HSE06 gives interstitial Na paired with C on a lattice site in Si-I (spin magnetic moments of 0 and 1 μB in charge states +1 and 0, respectively) (remark: one charge is never the lowest (negative U); the pair isn't bound at some charges) a (+/0) level relative to the valence band maximum of 1.05 eV and a (+/0) level's depth below the conduction band minimum of 0.10 eV.

DD-r2SCAN predicts that an O vacancy defect paired with S on the O site in monoclinic HfO2 (3-fold Hf-coordinated O site (mean distance 2.08 Å) and 3-fold Hf-coordinated O site (mean distance 2.08 Å), total magnetic moment 1 μB for q = +1 and 0 μB for q = 0, metastable configuration for q = 0) has a (+/0) level relative to the valence band maximum of 4.99 eV and a (+/0) level's depth below the conduction band minimum of 1.59 eV.

rev-vdW-DF2 gives P_S in freestanding 1L WS2 (2H phase, biaxial strain ε = +2%) (remark: such values missed their lab check) a (0/−) level relative to the valence band maximum of 0.51 eV, a (0/−) level's depth below the conduction band minimum of 0.94 eV and a (0/-1) charge transition level relative to the vacuum level of -5.36 eV.

DD-r2SCAN gives C on O's site in hexagonal La2O3 (P-3m1) (net spin 0 μB at charge +4 and 1 μB at charge +3, in a metastable form at charge +4) (remark: one charge is never the lowest (negative U)) a (4+/3+) level relative to the valence band maximum of 3.08 eV and a (4+/3+) level's depth below the conduction band minimum of 2.96 eV.